Calculated properties

## Lu3SiC (Pm-3m)
r²SCAN results
magnetic moment: 0.00 μ_B/atom

## RbCuRu2O6 (P-1)
r2SCAN+rVV10 results
magnetic moment: 0.00 μ_B/atom

## Ni2Pt2Cd (#139)
r²SCAN results
largest site-resolved magnetic moment: 0.86 Bohr magnetons
volume magnetization μ0M: 0.00 T
absolute spin polarisation at the Fermi level: 0.0 %
energetic preference for ferromagnetism over the lowest-lying alternative ordering: -3 meV per magnetic atom

## Na5Zr2S3 (P-6m2)
r²SCAN results
cell volume per atom: 25.6 A^3/atom

## CsAuO2 (#229)
r²SCAN results
E_f: -0.64 eV atom⁻¹

## Ca8Se7 (#225)
r²SCAN results
calculated minimum direct band gap: 0.99 eV

## LiAlF4 (lithium tetrafluoroaluminate) (#216)
GGA-PBE results
cell volume per atom: 23.3 A^3/atom

## Fe2V2O7 (P-1)
r²SCAN results
largest site-resolved magnetic moment: 3.61 Bohr magnetons
volume magnetization μ0M: 0.00 T
energetic preference for ferromagnetism over the lowest-lying alternative ordering: -40.6 meV per magnetic atom

## Heusler MgNi2In
r²SCAN results
density: 7.44 g/cc
energy above the convex hull of competing phases: 15 meV per atom
cohesive energy Ec: 3.54 eV atom⁻¹
density of states at the Fermi level: 0.57 per eV per atom

## GdBi(PO4)2 (#119)
r²SCAN results
cell volume per atom: 12.8 A^3/atom

## KI2 (#139)
r2SCAN+rVV10 results
density: 3.71 g/cc
energy above the convex hull of competing phases: 38 meV per atom
cohesive energy Ec: 2.38 eV atom⁻¹

## Cs2NiHPO5 (#40)
a learned potential, on a structure that the potential relaxed and DFT didn't results
equilibrium volume V0 from ML force field relaxation only (no DFT relaxation): 16.22 A^3/atom
ΔEf with both energy and relaxation from an ML potential instead of DFT: -2.008 eV atom⁻¹
ML-potential decomposition energy (negative if stable, structure relaxed by the potential and not by DFT): 63 meV per atom

## SmRhSe3 (Pnma)
GGA-PBE results
remark: 4f moments left out
magnetic moment: 0.00 μ_B/atom

## rock-salt sodium fluoride (#225)
r²SCAN results
calculated bandgap: 7.28 eV
measured: band gap 11.6 eV (NaCl structure)

## ZnGaAsTe (#9)
r2SCAN+rVV10 results
magnetic moment: 0.00 μ_B/atom

## GaSiCl3 (P2/m)
HSE results
calculated bandgap: 1.78 eV